K2NiF4-type barium orthostannate (+1.5% [001]/[100] shear strain) was studied in rigid-ion Morse (force field), where its lowest q = 0 optical phonon frequency ν_opt (minus sign if imaginary) equals 86.58 1/cm.
Within vdW-DF-C09, ScLuAsTe [R3m] is found to have a DOS within ~0.2 eV of EF of 0.486 states/eV per atom and a mean Fermi velocity ⟨vF⟩ of 3.892 10⁵ m/s.
Ga3AlPAs2Sb [P1] was studied in GGA-PBEsol, where its volume per atom equals 23.4 A^3/atom.
Within SCAN+rVV10, BiLaO2S [I4mm] is found to have a directional harmonic mean hole mass ⟨1/mh*⟩⁻¹ of 1.732 m_0.
Within HSE12s, PdNiCaSi2 [I-4m2] is found to have a volume per atom of 16.3 A^3/atom.
RuFe2Nb9 [C2/m] was studied in MS-B86bl, where its DOS within ~0.4 eV of EF equals 0.691 states/eV per atom.
Within HSE, Mg2SiGeAs4 [I-4] is found to have an ω_max(Γ) of the simulation cell of 392.9 1/cm and a formation energy referenced to the I-42d phases of MgSiAs2 and MgGeAs2 of -0.222 meV atom⁻¹.
Within OFR2, Cu2ScMg [Fm-3m] (ε_biax = +1% in the (111) plane) is found to have a volume per atom of 15.9 A^3/atom.